First-principles data

## substrate-free HfO2 film 6 cation layers thick, cut parallel to the (100) plane of the antipolar Pbca crystal, indexed with a = 10.0 Å, b = 5.2 Å, c = 5.0 Å, O adatoms in a peroxo configuration, 1 per 26 Å² cell on each face
r2SCAN+rVV10 results
remark: not checked against measurements
spacing between cation layers 1 and 2 (counted from the surface, mean of both faces): 2.551 Å
spacing between cation layers 2 and 3 (counted from the surface, mean of both faces): 2.679 Å
spacing between cation layers 3 and 4 (counted from the surface, mean of both faces): 2.310 Å

## free-standing ZrO2 slab (parent phase: monoclinic P21/c, orientation: (-101), cation layers: 8), bare slab subjected to a biaxial strain of -3%
r2SCAN+rVV10 results
remark: not checked against measurements
spacing between cation layers 1 and 2 (counted from the surface, mean of both faces): 1.918 Å
spacing between cation layers 2 and 3 (counted from the surface, mean of both faces): 2.092 Å
spacing between cation layers 3 and 4 (counted from the surface, mean of both faces): 2.092 Å
spacing between cation layers 4 and 5 (counted from the surface, mean of both faces): 2.056 Å